Calculated properties

DFT (PBEsol) predicts that Hf₃SnO₈ (Cmmm) (remark: doubtful) has a m_h* (harmonic average over directions) of 0.822 m₀.
DFT (PBEsol) gives Sc₃GaN₄ (P2₁/m) an average volume per atom of 10.8 Å3/atom.